Computed values

Compound & Symmetry & Case & Functional & Remark & Result \\
\hline
the gas-phase dissociation CoF(iPr-amd)⁻ → CoF + iPr-amd⁻ & - & iPr-amd: N,N'-diisopropylacetamidinato & ωB97M-V//ωB97X-D3(BJ) & not checked against measurements; a ground state's spin is unsure; spin-contaminated & dissociation energy at 0 K 2.87 eV \\
amorphous InGaZnO$_{4}$ & - & O atom (bonded to 1 In, 1 Ga and 2 Zn; 3.56 Å from the defect) at an O vacancy (charge +2; the missing O was bonded to 1 In, 1 Ga and 2 Zn; nearest metals Zn at 1.9 Å, Ga at 2.0 Å, Zn at 2.4 Å, In at 2.5 Å and Ga at 3.2 Å) & LAK on r2SCAN geometries & such values missed their lab check; a learned potential made the glass & electric quadrupole coupling constant C_Q of the O-17 nucleus -1.83 MHz \\
amorphous gallium-zinc oxide (2:1 Ga:Zn) & - & Ga atom (bonded to 4 O; 4.00 Å from the defect) at an O vacancy holding one H (charge +1; as H on metal; the missing O was bonded to 2 Ga and 2 Zn; nearest metals Ga at 2.2 Å, Zn at 2.4 Å, Ga at 2.4 Å, Zn at 2.6 Å and Ga at 3.5 Å) & r²SCAN & such values missed their lab check; a learned potential made the glass & ⁷¹Ga quadrupole coupling C_Q (eQV_zz/h) -15.1 MHz; electric-field-gradient (EFG) asymmetry η 0.69 \\
tantalum aluminum carbide Ta$_{2}$AlC & P6$_{3}$/mmc, #194 & chlorine hopping between interstitial positions, 2D migration within the (001) plane, highest saddle point, Cl with 3 Al + 3 Ta + 1 C neighbours, host Al relaxed off-site & r²SCAN & rough, from a coarse k-mesh & Ω$_{rel}$ 14.3 Å3 \\
w-aluminum nitride & - & substitutional hafnium impurity at the aluminum site neighboring a substitutional boron impurity at the aluminum site, defect charge of +1 & r²SCAN & - & atoms-in-molecules (AIM) charge of one nitrogen atom 3.3 Å from the defect's center -2.39 e; atoms-in-molecules (AIM) charge of one aluminum atom 3.4 Å from the defect's center 2.40 e; atoms-in-molecules (AIM) charge of one nitrogen atom 3.5 Å from the defect's center -2.19 e; q$_{Bader}$(Al) averaged over 3 atoms 4.0 Å from the defect center 2.40 e; atoms-in-molecules (AIM) charge of one aluminum atom 4.5 Å from the defect's center 2.40 e \\
rutile (titanium dioxide) & - & substitutional nickel impurity at the titanium site, charge -2, spin 1, about D2h symmetry, nucleus: O with 2 Ti at 1.86 to 1.87 Å and 1 Ni at 2.05 Å, 2.05 Å from the atom with the most spin, mean of 4 alike & PBEsol on HSE06 geometries & - & isotropic hyperfine parameter a for ¹⁷O -18.6 MHz; anisotropic ¹⁷O hyperfine coupling constant b (A∥ = a + 2b) -5.27 MHz; ¹⁷O quadrupole coupling constant 1.51 MHz; atomic spin population (Voronoi partitioning) 0.061 electrons \\
alpha-quartz silica & - & substitutional hafnium impurity at the silicon site neighboring a substitutional carbon impurity at the silicon site, charge +1, spin 1/2, about C1 symmetry, nucleus: O with 1 C at 1.30 Å and 1 Si at 1.69 Å, 2.74 Å from the atom with the most spin & r2SCAN on HSE06 geometries & in a test radical the isotropic part was over 25% off the all-electron value & isotropic hyperfine parameter a for ¹⁷O -10.9 MHz; anisotropic ¹⁷O hyperfine coupling constant b (A∥ = a + 2b) -2.58 MHz \\
4H-silicon carbide & - & interstitial ruthenium, 4H polytype, charge +1, spin 1/2, about Cs symmetry, nucleus: Si with 4 C at 1.88 Å, 3.76 Å from the atom with the most spin & PBEsol on HSE06 geometries & - & atomic spin population (Voronoi partitioning) 0.025 electrons \\